DFT results

Q: What does DFT (PBE) give for a Hf5CN4(001) slab in I4/m, tetragonal (t_film = 4.6 Å)?
A: The mean distance to the nearest neighbour is 2.210 Å, the distance between the film's outermost nuclei is 2.422 Å and the shortest distance between two atoms is 2.197 Å.

Task: estimate the DFT (PBE) result for the (100) surface plane of palladium nickel silicide PdNiSi2 in Pmn2_1, orthorhombic (t_film = 3.4 Å).
Answer: mean distance to the nearest neighbour 2.237 Å, distance between the film's outermost nuclei 1.938 Å and shortest distance between two atoms 2.189 Å

Q: What does DFT (PBEsol) give for the (11-20) surface plane of PtAu intermetallic in P-6m2, hexagonal (t_film = 5.6 Å)?
A: The mean distance to the nearest neighbour is 2.609 Å, the distance between the film's outermost nuclei is 4.097 Å and the shortest distance between two atoms is 2.538 Å.

Q: What does DFT (PBEsol) give for a rutile-type silica(001) slab (t_film = 5.4 Å)?
A: The mean distance to the nearest neighbour is 1.675 Å, the distance between the film's outermost nuclei is 6.068 Å and the shortest distance between two atoms is 1.675 Å.

Task: estimate the r²SCAN+rVV10 result for an isolated sheet of WReS3Te in P2_1/m, monoclinic (2 ML).
Answer: mean distance to the nearest neighbour 2.434 Å, height between the outermost atoms 9.920 Å and mean spacing of the layers 6.308 Å

Q: What does DFT (PBEsol) give for the (110) surface plane of Co2PdNi intermetallic in Pmmm, orthorhombic (t_film = 6.2 Å)?
A: The mean distance to the nearest neighbour is 2.414 Å, the distance between the film's outermost nuclei is 4.301 Å and the shortest distance between two atoms is 2.319 Å.

Task: estimate the DFT (PBE) result for the (001) surface plane of FeB4 (iron tetraboride) in Pnnm, orthorhombic (t_film = 9.0 Å) (remark: doubtful).
Answer: mean distance to the nearest neighbour 1.742 Å, distance between the film's outermost nuclei 7.325 Å and shortest distance between two atoms 1.636 Å

Task: estimate the DFT (PBE) result for the (100) surface plane of tantalum molybdenum nitride TaMoN in P4/nmm, tetragonal (t_film = 4.6 Å).
Answer: mean distance to the nearest neighbour 2.057 Å, distance between the film's outermost nuclei 3.092 Å and shortest distance between two atoms 1.997 Å